First-principles data

non-crystalline Ga-Zn oxide of metal composition Ga:Zn = 5:1, nearest metal to an H on metal at an O vacancy holding two H (charge +2) / HSE06 ΔSCF on r²SCAN geometries (remark: not checked against measurements; a learned potential made the glass) / site-to-site variation (1σ) in the Ga 2p core-level shift across the 8 sites where the atom in question is Ga: 0.25 eV
non-crystalline In-Ga oxide of metal composition In:Ga = 1:5, metal atom (of those within 4 Å) whose 1s level changes most at an O vacancy (charge +2) / LAK ΔSCF on r²SCAN geometries (remark: not checked against measurements; a learned potential made the glass; some sites include a lasting rearrangement of the glass) / site-to-site variation (1σ) in the Ga 2p core-level shift across the 32 sites where the atom in question is Ga: 0.47 eV